First-principles data

Formula; Space group; System; Theory; Remark; Result
gaseous [InBr3]2; -; name: indium tribromide dimer; PBE0-D3(BJ)//ωB97X-D3(BJ); not checked against measurements; "vertical ionization energy 10.06 eV; adiabatic ionization energy (rearranged cation) 9.55 eV; EA_vert 1.62 eV; EA_ad 2.77 eV; vertical detachment energy (VDE) of the anion 4.08 eV"
isolated O⁰–Ca⁰ atom pair; -; lowest electronic state found, spin-unrestricted; scalar-relativistic LDA; unlike r2SCAN's; "net number of unpaired electrons at 0.125 Å 2; net number of unpaired electrons at 0.15 Å 2; net number of unpaired electrons at 0.2 Å 2; net number of unpaired electrons at 0.25 Å 2; net number of unpaired electrons at 0.3 Å 2; net number of unpaired electrons at 0.35 Å 2"
non-crystalline In–Ga–Zn oxide with [In]:[Ga]:[Zn] = 1:3:6; -; "Zn atom (with a share of the trapped electrons; neighbours O at 1.93 and 1.98 Å; nearest metal Zn at 2.47 Å; 1.63 Å from the defect) at an O vacancy holding one H (charge -1; as H on metal; the missing O was bonded to 1 Ga and 3 Zn; nearest metals Zn at 1.4 Å, Zn at 1.4 Å, Zn at 1.6 Å, Zn at 3.4 Å and Zn at 3.4 Å)"; HSE06 ΔSCF on r2SCAN geometries; "not checked against measurements; a learned potential made the glass; metals trap two of the electrons, and in HSE06 such forms are almost never as stable as charge +1; without the cell's charged background, about 0.2 eV higher per unit of positive charge"; E_B(Zn 2p) − ⟨E_B(Zn 2p, defect-free film)⟩ 0.10 eV
Σ5 (430)/(100)[001] asymmetric tilt grain boundary in rock-salt TiN; -; -; RPBE; not checked against measurements; separation work 1.47 J m⁻²
yttrium and tantalum co-doped HfO2, monoclinic P21/c polymorph, 6.25% and 6.25% of cation sites respectively; -; stress-free, one quasi-random Hf28Y2Ta2O64 cell; HSE06 on r2SCAN+rVV10 geometries; not checked against measurements; "highest occupied energy level vs. that of the polar Pca2_1 polymorph, aligned on the anions 0.03 eV; conduction-band-minimum shift from the polar Pca21 phase's value, anion-aligned -0.12 eV"
clean (0001) surface of ruthenium; -; "surface Ru atom (bonded to 9 Ru, and to Mg of the adsorbate; 0.1 Å below the adsorbate-free surface's top heavy atom; one of 2 alike) beside intact adsorbed MgCp2, coverage 0.99 per nm²"; r2SCAN ΔSCF on r2SCAN+rVV10 geometries; "its lab check passed, but had no case like this; partly dissociated, with a bond stretched by over 18%"; "binding energy E_b of the ruthenium 3d5/2 level with respect to the Fermi energy after calibration to one experimental line 279.48 eV; binding energy offset of the ruthenium 3d5/2 photoemission peak from the substrate's own peak -0.51 eV; Ru 3d5/2 CLS in the initial-state approximation, relative to the substrate peak -0.48 eV; final-state (screening) contribution to the Ru 3d5/2 binding energy shift from the substrate line -0.03 eV"
otherwise H-covered Si(001)-2×1, with one C atom just under the site; -; reaction SiHCl3(g) → SiHCl2* + Cl* (dissociative adsorption) at the two atoms of one dimer (bare Si and bare Si), 2.36 nm² cell; transition-state theory on r2SCAN+rVV10; this method missed its lab check on barriers; "log10 of the rate constant in s⁻¹ from the adsorbed state at 800 °C 11.0; log10 of the rate constant in s⁻¹ from the adsorbed state at 1000 °C 11.2"
quartz (SiO2); #154; defect pair of carbon substituting for silicon and magnesium substituting for silicon, charge -1, spin 1/2, about C1 symmetry, nucleus: O with 1 Si at 1.66 Å, with the most spin; r2SCAN on HSE06 geometries; -; "¹⁷O C_Q -15.0 MHz; site spin magnetisation (Voronoi-cell integration) 0.893 electrons"
isolated S⁰–Ar⁰ atom pair; -; lowest electronic state found, relative to the separate atoms; scalar-relativistic ωB97M-V; not checked against measurements; "interatomic potential at 1 Å 82.42 eV; interatomic potential at 1.1 Å 52.27 eV; interatomic potential at 1.2 Å 33.07 eV; interatomic potential at 1.3 Å 20.95 eV; interatomic potential at 1.4 Å 13.34 eV; interatomic potential at 1.5 Å 8.553 eV"
bare copper(111); -; reaction HCOOH → CHO2* + H* (by C-H scission), 0.88 nm² cell, gas at 10 Pa; transition-state theory on rev-vdW-DF2//r2SCAN+rVV10; "this method missed its lab check on sticking probabilities; assumes that the H is carried off; with estimated vibrations"; "log10 of the site-normalised net rate (s⁻¹) at 150 °C, parallel reactions not considered -6.8; log10 of the site-normalised net rate (s⁻¹) at 250 °C, parallel reactions not considered -5.3; log10 of the site-normalised net rate (s⁻¹) at 350 °C, parallel reactions not considered -4.2; log10 of the site-normalised net rate (s⁻¹) at 450 °C, parallel reactions not considered -3.4"
Pd-Al compound PdAl; #198; V_PdV_Al; PBEsol; not checked against measurements; complex binding energy (energy cost of separating the pair) for Al vacancy and Pd vacancy 0.23 eV
gas-phase reaction Ru(thd)2(CO)2 → Ru(thd)(CO)2 + thd; -; thd: 2,2,6,6-tetramethyl-3,5-heptanedionato; ωB97M(2)//PBE0-D3(BJ); not checked against measurements; bond strength as the dissociation enthalpy at T = 298 K 357.8 kJ mol⁻¹
ligand exchange reaction [Au(H2O)4]³⁺ + C3H3N2⁻ → [Au(C3H4N2)(OH)(H2O)2]²⁺ + H2O in water; -; ligand, in any protonation state: imidazole; ωB97M-V/SMD//B3LYP-D4 with 12 explicit outer waters plus a DLPNO-CCSD(T) correction found without them; "the same calculation in ωB97M-V/SMD missed its lab check; the method's mean absolute error on like measurements is 2.3 log units"; common logarithm of the equilibrium binding constant at 25 °C 34.5
reaction NbCl4(g) + e⁻ → NbCl3⁺(g) + Cl(g) + 2e⁻; -; -; ωB97M-V//ωB97X-D3(BJ); not checked against measurements; thermochemical reaction threshold ΔE(0 K) 12.16 eV
adlayer of CH2CHCH2 on the Si-terminated (111) surface of CoSi2; -; 1.12 nm² cell; r2SCAN+rVV10//rev-vdW-DF2; not checked against measurements; "mean energy of formation per adsorbate from CH4(g) and H2(g) at 0.9 per nm² 2.48 eV; mean energy of formation per adsorbate from CH4(g) and H2(g) at 1.8 per nm² 2.55 eV; mean energy of formation per adsorbate from CH4(g) and H2(g) at 2.7 per nm² 2.68 eV; mean energy of formation per adsorbate from CH4(g) and H2(g) at 3.6 per nm² 2.80 eV"
the gas-phase reaction MoOF4 + Si(O)(OSiH3)2 → MoO(OSiF(OSiH3)2)F3; -; "second reactant: a molecular model of a silanone, which is an Si=O; surface modeled: silica"; r2SCAN-D4//ωB97X-D3(BJ); "not checked against measurements; the new group bends back onto the metal, which a surface may not allow"; Δ_rH(298 K) -338.5 kJ mol⁻¹
InAl7N8; Cm; Cr on Al's site, an ordered alloy, on the 4b site with 4 N neighbours at a mean 1.89 Å; G₀W₀@r2SCAN + r2SCAN relaxation energies; "less sure for a partly filled d or f shell; a charge may not be stable; an unsure finite-size correction; the host's gap may be too narrow; not converged with the cell's size; not checked against measurements"; trap level E_t − E_v (+3/+2) 0.20 eV
cubic zinc-blende Al0.83Sc0.17N with 4.17% of the cations substituted by Y; -; stress-free, one quasi-random Al38Sc8Y2N48 cell; r2SCAN+rVV10; -; "mean atomic charge of Al from Bader analysis 2.48 e; mean atomic charge of Sc from Bader analysis 1.86 e; mean atomic charge of Y from Bader analysis 1.95 e; mean atomic charge of N from Bader analysis -2.36 e"
gas-phase dissociative electron attachment e⁻ + SnF4(SMe2) → SnF3(SMe2) + F⁻; -; -; r2SCAN-D4//ωB97X-D3(BJ); not checked against measurements; thermochemical reaction threshold ΔE(0 K) 1.33 eV
O vacancy in amorphous In–Ga–O with a cation ratio In:Ga of 2:1; -; mean over 9 sites with 2 In + 1 Ga around the O site; HSE06; "a learned potential made the glass; not checked against measurements; the RPA puts such levels lower in energy; leaves out sites that trap nothing; some of its traps are shallow in r2SCAN, and may ionise in a larger cell"; ε(+2/0) below the CBM, with both charge states at the same site -0.26 eV
surface-bound Al(CH3CH(CH2)CH3)2(acac) on RhAl(110) terminated by both aluminum and rhodium atoms; -; acac: acetylacetonate; rev-vdW-DF2; this method missed its lab check; "E_ads (negative if bound) -1.79 eV; reaction energy to form it from solid aluminum and gaseous CH4, H2O and H2 6.75 eV"
the gas-phase dissociative ionization e⁻ + AlMe2(OiPr) → AlMe2 + OiPr⁺ (rearranged) + 2 e⁻; -; -; B2GP-PLYP-D3(BJ)//ωB97X-D3(BJ); not checked against measurements; thermochemical reaction threshold ΔE(0 K) 10.70 eV
non-crystalline In–Ga–Zn oxide with [In]:[Ga]:[Zn] = 10:1:1; -; "O atom (bonded to 2 In and 1 Ga; 3.60 Å from the defect) at interstitial H (charge +1; as a hydroxyl; nearest metals Zn at 2.4 Å, In at 2.6 Å, Ga at 2.6 Å, In at 2.7 Å and In at 2.8 Å)"; LAK on r2SCAN geometries; "such values missed their lab check; a learned potential made the glass"; ¹⁷O C_Q 2.39 MHz
bare NiSi(010), in the setting Pnma, whose b is the shortest axis; -; O atom (bonded to N, and to Si of the surface) of intact adsorbed NO, coverage 0.89 per nm²; r2SCAN ΔSCF on r2SCAN+rVV10 geometries; "not checked against measurements; the thin slab distorts; the surface is metastable, as it has a lower form; at best metastable, as a reacted form is lower"; "O 1s binding energy shift relative to O bonded to 2 H in gas-phase H2O, with the work function of the adsorbate-free surface added -4.12 eV; oxygen 1s chemical shift (initial-state part, relative to oxygen bonded to 2 H in H2O vapour, after adding the work function of the surface without adsorbates) 1.31 eV; screening contribution to the O 1s binding energy shift with respect to O bound to 2 H in gaseous H2O, with the work function of the adsorbate-free surface added -5.43 eV"